DFT results

| Compound | Symmetry | Case | Functional | Result |
|---|---|---|---|---|
| TaNbSi2C4 | P3m1 | 2 + 2 superlattice | PBEsol | cell volume per atom 12.1 Å^3/atom |
| ordered CsCaBr₁.₅Cl₁.₅ | #164 | 2/2 superlattice | PET-OMAD-S+D3(BJ) (machine-learned potential) | formation energy per atom -2.32 eV per atom |